Calculated properties

| Compound | Space group | Case | Functional | Remark | Result |
|---|---|---|---|---|---|
| FeCoB2 | Pmc21 | +0.8% uniaxial strain along [001] | DFT (PBE) | - | calculated band gap 0.00 eV |
| tetragonal ZrHf3O8 | P-4m2 | - | r2SCAN meta-GGA | - | energy of formation -3.85 eV/atom |
| orthorhombic Mo3WN2 | Imm2 | - | DFT (PBEsol) | - | density of states within about 0.2 eV of the Fermi level 0.539 states/eV per atom |
| tetragonal Pd3Pt2Fe3 | P-4m2 | - | DFT (PBE) | - | energy of formation -0.12 eV/atom |
| YAgSb2 | P4/nmm | - | DFT (PBE) | - | volume 25.0 Å³/atom |
| Cu2SeP | R-3m | - | DFT (PBEsol) | - | volume 14.8 Å³/atom |
| tetragonal Al2LuYO6 | I-42m | at p = 5 GPa | PBE0@PBE | - | calculated band gap 6.38 eV |
| alpha-Ti | P63/mmc | -1.6% equibiaxial strain in (0001) | GFN1-xTB (tight binding) | without LO-TO splitting | top optical phonon 306 cm-1 |
| NiAs-type MnSe | P63/mmc | -1% [1-100] uniaxial strain | PET-OMat-S (machine-learned potential) | - | lowest optical phonon at the zone centre (negative if imaginary) 126.8 cm⁻¹ |
| L12 Ni3Ge | - | - | PBE+rVV10L | doubtful | density of states within about 0.2 eV of the Fermi level 0.473 states/eV per atom |
| monoclinic GeHf2N4 | Pm | - | DFT (PBE) | - | density 7.626 g/cm³; mean distance to the nearest neighbour 1.959 Å; lattice constant a 8.157 Å; lattice constant b 3.386 Å; lattice constant c 8.613 Å; β of the conventional cell 117.2 ° |
| Sr2AlSbO6 | Fm-3m | +0.75% uniaxial strain along [110] | LAK | - | volume 12.0 Å³/atom |